Simulation summary

hybrid DFT (HSE06) run on O vacancy with added H near the amorphous SiO2/amorphous InGaZnO4 interface (model 2), 3.4 Å into the amorphous InGaZnO4 from interface 2 (remark: one site in one model; includes a wider rearrangement of the stack; a lower structure may be missing; the passivant doesn't stay bonded at the defect; its depth differs with its charge; not checked against measurements) finished: binding energy (positive if bound) relative to interstitial H 5.0 Å into the amorphous InGaZnO4 (Fermi level at the VBM of amorphous InGaZnO4) = 0.36 eV